## 4H-SiC, interstitial lithium, 4H, q = +1, n_def = 1×10²⁰ cm⁻³, without phonon-carrier scattering, isotropic average
HSE06 (partly with r2SCAN force constants) + T-matrix and Boltzmann transport results
remark: the same calculation in r2SCAN missed its lab check on dopants that give free carriers; the defect's scattering is probably a little low
lattice thermal conductivity at 300 K (free paths limited by boundaries to 20 nm): 29.3 W/(m K)
lattice thermal conductivity at 300 K (free paths limited by boundaries to 100 nm): 77.9 W/(m K)
lattice thermal conductivity at 300 K (free paths limited by boundaries to 1000 nm): 191 W/(m K)